| Formula | Symmetry | System | Theory | Remark | Maximum zone-center phonon frequency (no LO-TO splitting) [cm^-1] |
|---|---|---|---|---|---|
| PdAuIn | #74 | keeping the NiAuIn lattice | PET-OMat-S (machine-learned potential) | without LO-TO splitting | 278 |
| Mg3Hg2O5 | #166 | - | PBEsol | without LO-TO splitting | 547 |
| Cu2HgPbTe4 | I-42m | - | r²SCAN | without LO-TO splitting | 162 |
| Hg2Zn3S5 | #160 | under uniaxial strain of +2% in the [11-20] direction, other dimensions fixed | PBEsol | without LO-TO splitting | 326 |